## tetragonal Au2In5 in I4/mmm, No. 139, pressure: 8 GPa
DFT (LDA) results
electronic DOS in a window of about ±0.2 eV centered on the Fermi energy: 0.426 states/eV per atom

## orthorhombic Al2Ba3Si2 in Immm, No. 71, +3% biaxial strain in (100), no Poisson relaxation
DFT-PBE results
electronic DOS in a window of about ±0.2 eV centered on the Fermi energy: 0.424 states/eV per atom
strain energy per atom: 14.36 meV atom⁻¹
mean in-plane normal stress in the tension-positive convention: 2.249 GPa